Computed values

indium zinc oxide (amorphous, 1 In per 5 Zn), Zn atom (bonded to 4 O; 3.50 Å from the defect) at an O vacancy holding two H (charge +2; as one H on metal and a hydroxyl; the missing O was bonded to 2 In and 2 Zn; nearest metals Zn at 1.8 Å, In at 2.4 Å, In at 2.4 Å, Zn at 2.8 Å and Zn at 3.6 Å)
functional: HSE06 on r2SCAN geometries
remark: such values missed their lab check; a learned potential made the glass
⁶⁷Zn quadrupole coupling C_Q (eQV_zz/h): 14.3 MHz

indium zinc oxide (amorphous, 1 In per 2 Zn), Zn atom (bonded to 4 O at 1.91 to 2.22 Å), defect-free, quenched sample 7
functional: r2SCAN
remark: such values missed their lab check; a learned potential made the glass
⁶⁷Zn quadrupole coupling C_Q (eQV_zz/h): 24.1 MHz
asymmetry parameter η of the electric field gradient tensor: 0.18